First-principles data

compound, symmetry, system, method, remark, isotropic ¹³C hyperfine coupling a [MHz], axial ¹³C hyperfine coupling b (A∥ = a + 2b) [MHz]
cubic diamond (carbon), -, "N–S defect pair (N_C–S_C), charge 0, spin 1/2, about Cs symmetry, nucleus: C with 4 C at 1.53 to 1.57 Å, 2.89 Å from the atom with the most spin, mean of 2 alike", r2SCAN on HSE06 geometries, this charge is never the stable one; in a test radical the isotropic part was over 25% off the all-electron value, 26.5, 0.27
4H-SiC, P63mc, "Ag on Si's site, 4H polytype, charge +1, spin 1, on the hexagonal site of Si, about C1 symmetry, nucleus: C with 4 Si at 1.88 to 1.89 Å, 2.9 Å from the atom with the most spin, mean of 2 alike", r2SCAN on HSE06 geometries, in a test radical the isotropic part was over 25% off the all-electron value, 7.72, 2.21